Calculated properties

When rhombohedral Rb$_2$Co$_3$AcF$_{12}$ (space group #148) is calculated with hybrid DFT (HSE06), the theoretical bandgap E$_g$ for a single spin orientation is 6.98 eV.
We ran DFT (r2SCAN) on YNiSi2 (space group R-3m) (remark: metallic, and in good metals electrons carry most of the heat) and found that its κ$_{el}$ at 300 K from the Wiedemann–Franz relation is 51 W/(m·K), its bulk modulus divided by modulus of rigidity is 1.74, its longitudinal elastic wave velocity (v$_l$) is 6.61 km s⁻¹, its transverse acoustic velocity is 3.77 km s⁻¹, its average acoustic velocity is 4.18 km s⁻¹, its Debye temperature (Θ$_D$) is 490 K and its κ$_{min}$ is 1.2 W/(m·K).
We ran r2SCAN+rVV10 on ZrBi2 (space group I4/mcm) and found that its enthalpy of formation is -0.4 eV atom⁻¹.
We ran DFT (r2SCAN) on tetragonal Ti$_2$MoSb (space group #123) and found that its rigidity modulus is 68.8 GPa, its Young's modulus E is 179 GPa, its Poisson coefficient is 0.30, its D$_{calc}$ is 7.54 g/cc, its bulk modulus is 153 GPa and its universal anisotropy index A^U is 0.29.
When tetragonal Rb$_4$GeS$_4$ (space group #137) is calculated with r2SCAN+rVV10, the theoretical E$_g$^dir is 2.90 eV.
We ran r2SCAN+rVV10 on tetragonal KGdTe$_4$ (space group #125) and found that its band-gap shift per unit pressure is -19.2 meV/GPa, its theoretical hydrostatic deformation potential of the gap (dE_g/dlnV) is 0.54 eV, its theoretical hydrostatic deformation potential of the lowest direct gap (dE/d ln V) is 1.13 eV, its volume scaling exponent of the magnetic moment is 0.01 and its bulk modulus is 27.9 GPa.
When quadruple perovskite CaCu3Mn4O12 (space group Im-3) is calculated with hybrid DFT (HSE06), the theoretical band gap is 1.3 eV.
When rhombohedral La$_2$BiTe (space group #166) is calculated with r2SCAN+rVV10, the NN La–Bi separation is 3.27 Å and the NN La–Te separation is 3.28 Å.
We ran r2SCAN+rVV10 on AuTe2F (space group Cm, monoclinic) and found that its n(F 2p) per atom summed over filled states is 5.6 and its DOS-weighted average of E − E$_F$ over occupied F 2p states is -4.72 eV.
We ran DFT (r2SCAN) on monoclinic Yb$_2$Pd$_3$Ga$_9$ (space group #15) and found that its average QTAIM atomic volume of Yb is 15.7 Å³, its average QTAIM atomic volume of Pd is 19.6 Å³ and its average QTAIM atomic volume of Ga is 16.2 Å³.
When monoclinic La$_2$NiGaO$_6$ (space group #12) is calculated with r2SCAN+U, the enthalpy of formation is -2.7 eV atom⁻¹.
When Li2NiRh2O6 (space group C2/m) is calculated with r2SCAN+U, the site-resolved magnetic moment (Ni) is 1.41 μB and the site-resolved magnetic moment (Rh) is -0.44 μB.